Computed values

Within MEAM (force field), Pt5Ni7 (space group Pmmm, no. 47) is found to have an average volume per atom of 13 Å3/atom.